{"compound": "amorphous Si2N2O slab with 1.7 NH2/nm², 3.4 OH/nm² and 3.4 NH/nm² on its surface", "system": "C atom (bonded to H and 2 C) of intact adsorbed hexafluoroacetylacetone (enol), 0.85 nm⁻² coverage", "method": "r2SCAN on r2SCAN+rVV10 geometries", "remark": "one small patch, and a learned potential made the glass; the surface is metastable, as it has a lower form; at best metastable, as a reacted form is lower", "ground-state QTAIM charge of C [e]": 0.12, "Q_Bader of C (final state, incl. core-hole charge) [e]": -1.23, "ΔN_Bader of the adsorbate (core-hole state minus ground state, overestimates charge transfer)": 0.19}
{"compound": "otherwise clean InAs(110) surface", "system": "reaction AsH2* → AsH* + H* (decomposition of an adsorbed fragment; the group's H moves to a surface As atom that is three or more bonds from its site) at two bonded surface atoms (In-AsH2 and As-H), 1.57 nm² surface cell", "method": "r2SCAN+rVV10", "remark": "this method missed its lab check on barriers; a higher saddle may lie on the way; the surface rearranged as it relaxed", "activation energy barrier (Ea) [eV]": 1.19, "reverse barrier height Eb,rev [eV]": 0.32}
{"compound": "a-InGaO (In:Ga = 1:2)", "system": "O atom (bonded to 2 In and 1 Ga; 2.37 Å from the defect) at an O vacancy holding two H (charge +2; as one H on metal and a hydroxyl; the missing O was bonded to 2 In and 1 Ga; nearest metals Ga at 1.9 Å, In at 2.3 Å, In at 2.4 Å, In at 3.4 Å and Ga at 3.5 Å)", "method": "HSE06 on r2SCAN geometries", "remark": "such values missed their lab check; a learned potential made the glass; includes a lasting rearrangement of the glass", "¹⁷O C_Q [MHz]": 5.23}
{"compound": "N on Si's site near the interface of pseudomorphic Si0.75Ge0.25 on Si(001)", "system": "d_int = 0.3 Å in Si0.75Ge0.25 (interface #1), 1NN shell: 1 Ge, 3 Si", "method": "TASK", "remark": "one site in one model; shallow levels aren't counted", "lowest-energy charge state with the Fermi level at the Si0.75Ge0.25 valence band edge [e]": 0.00, "favored charge state under n-type-limit conditions, EF = EC of Si0.75Ge0.25 [e]": -1}